Computed values

Formula & Symmetry & Functional & Cell volume per atom [Å³/atom] \\
\hline
PbCdH4 & P4/mmm & GGA-PBE & 13 \\
Hf2TaC3 & P-3m1 & GGA-PBEsol & 12 \\